Calculated properties

Task: estimate the revPBE result for monoclinic Cu3LaAl2O6 in C2/m (remark: doubtful: it includes the strain energy of another functional's geometry).
Answer: formation energy -1.83 eV per atom

Q: What does PBE+D3(BJ) give for trigonal LaMg2Ge2 in P-3m1 (remark: doubtful: it includes the strain energy of another functional's geometry)?
A: The formation energy is -0.49 eV per atom.